DFT results

## YScTa2O8 [P2]
DFT (LDA) results
mean Y–neighbor distance (8 nearest neighbors): 2.361 Å
mean Sc–neighbor distance (8 nearest neighbors): 2.312 Å

## LaYTa2O8 [P2]
DFT-PBE results
mean Y–neighbor distance (8 nearest neighbors): 2.433 Å
mean La–neighbor distance (8 nearest neighbors): 2.501 Å